DFT results

r2SCAN+rVV10 run on bare InP(110), O atom (bonded to P and In of the surface) of reacted RuO4 (split into O3Ru (on In and P) and O (on In and P)), coverage 0.68 per nm² (remark: other products may be lower) finished: bond length between adsorbate O and surface P = 1.52 Å, bond length between adsorbate O and surface In = 2.12 Å, perpendicular height above the outermost heavy atom of the adsorbate-free substrate = 0.6 Å
r2SCAN+rVV10 run on Cl–Si(100)(2×1) with one Si–Cl bond per dimer atom, O atom (in C4H11O3P; bonded to P, and to Si of the surface) of reacted BuPO3H2 (bonded to the surface, from which Cl came loose), surface coverage 0.42 nm⁻² (remark: other products may be lower) finished: d_O-P = 1.55 Å, bond length between adsorbate O and surface Si = 1.70 Å, perpendicular height above the outermost heavy atom of the adsorbate-free substrate = -0.2 Å